Calculations on the reaction Nb-O + H2S → Nb-SH + H-O of one molecule with one Nb-O bond in Nb2O5 in non-crystalline form (at one 3.39 Å bond picked for a low transition state, with the attacked Nb bonded to 5 O, and the leaving O to 2 Nb at angles of 113° and 134° to the bond, at the transition state) with r2SCAN+rVV10 (remark: a learned potential made the glass; other bonds change too; the attacked bond doesn't fully break; a higher saddle may lie on the way) yield a Nb(attacked)–O(leaving) distance of 3.48 Å, a d(Nb–S) between the attacked atom and the S from the molecule of 2.79 Å, a S–H distance (S from the molecule, H the transferred atom) of 1.46 Å and an O(leaving)–H(transferred) distance of 1.38 Å.